Computed values

1. vacuum-separated ZrO₂ (101) slab containing 8 cation planes and constructed from the tetragonal structure (space group P42/nmc), indices based on a 3.6 × 3.6 × 5.2 Å unit cell, F substituted for 4 O per 45 Å² on each face, 2 F per O removed: r2SCAN+rVV10 (remark: not checked against measurements; it may have no barrier to the lower form; only metastable) percentage change from bulk in the separation of cation layers 2 and 3 (labelled from the surface whose vacuum level is higher) 1.2 %, percentage change from bulk in the separation of cation layers 3 and 4 (labelled from the surface whose vacuum level is higher) 0.4 %, percentage change from bulk in the separation of cation layers 4 and 5 (labelled from the surface whose vacuum level is higher) 0.3 %, percentage change from bulk in the separation of cation layers 5 and 6 (labelled from the surface whose vacuum level is higher) 0.2 %, percentage change from bulk in the separation of cation layers 6 and 7 (labelled from the surface whose vacuum level is higher) 0.9 %